First-principles data

Ag2Hg2SiSeS4 in C2 by DFT-r2SCAN → mass density 5.95 g/cm³, formation energy ΔEcp relative to the most competing phases 32 meV per atom, cohesive energy per atom 2.92 eV atom⁻¹
Bi4V2O11 in P21/c by DFT-r2SCAN → volume 14.4 Å³ per atom
CuVO4 in C2/c by r2SCANh → calculated Eg^dir 2.06 eV, mass density 3.42 g/cm³, formation energy ΔEcp relative to the most competing phases 187 meV per atom
Ti2InSnC in R3m by DFT-r2SCAN → enthalpy of formation -0.61 eV atom⁻¹
ZrAl4C4 in P-3m1, neutral C vacancy (V_C) by DFT-r2SCAN → net moment change per monovacancy (ΔM_vac) 0.00 Bohr magnetons
Nb3GaSi5 in P3_121 by DFT-r2SCAN → net magnetic moment μ 0.00 Bohr magnetons per atom
Nd2IrCu in P2_1/m by DFT-r2SCAN (remark: 4f moments left out) → net magnetic moment μ 0.00 Bohr magnetons per atom
BaPd7ClF15 in R3 by r2SCAN0 → mass density 5.99 g/cm³, formation energy ΔEcp relative to the most competing phases 54 meV per atom